reaction HCOOH* → HCO* + OH* on Ru(10-15) precovered with 1.2 dmbd per nm², 1.69 nm² cell, dmbd: 2,3-dimethylbutadiene / harmonic transition-state theory on r2SCAN+rVV10//rev-vdW-DF2 (remark: the same calculation in rev-vdW-DF2 missed its lab check on clean surfaces' barriers; any barrier to entering the layer is left out) / log10 of the probability of reaction per impinging gas molecule at 300 °C, provided the layer does not block it: 0.0
reaction MoCp2Cl2* → Mo(cyclo[CCHCHCHCH])CpCl2* + H* on Mo(110) precovered with 6.8 Cl per nm², slab cell with a surface area of 1.75 nm² / harmonic transition-state theory on r2SCAN+rVV10//rev-vdW-DF2 (remark: the same calculation in rev-vdW-DF2 missed its lab check on clean surfaces' barriers; any barrier to entering the layer is left out; may be too fast, as any rise to the separated fragments isn't counted) / log10 of the probability of reaction per impinging gas molecule at 300 °C, provided the layer does not block it: 0.0